Computed values

## BaPbZr₂O₆ in No. 38
HSE06@PBE results
theoretical VBM–CBM gap: 5.00 eV

## HfSSe in No. 164, P3̄m1 ordered phase, 38% dissimilar pairs
r²SCAN results
theoretical VBM–CBM gap: 0.86 eV

## AgHF₂ in No. 166
HSE06@PBE results
theoretical VBM–CBM gap: 3.54 eV

## LiBS₂ in No. 156
HSE06 results
theoretical VBM–CBM gap: 1.58 eV

## V₆AlSb in No. 200, constrained to the V₆AlAs lattice
GGA-PBEsol results
theoretical VBM–CBM gap: 0.00 eV

## ordered Zr₀.₂₅Ti₀.₇₅O₂ in No. 21, +3% isotropic strain within the (010) plane
LDA+U results
theoretical VBM–CBM gap: 2.34 eV

## SnSiC2 in P-4m2, +1% biaxial strain in the (100) plane, other dimensions held
HSE06@PBE results
theoretical VBM–CBM gap: 1.82 eV

## YOI in P4/nmm, on the lattice of LaOI
PBE+D3(BJ) results
theoretical VBM–CBM gap: 3.28 eV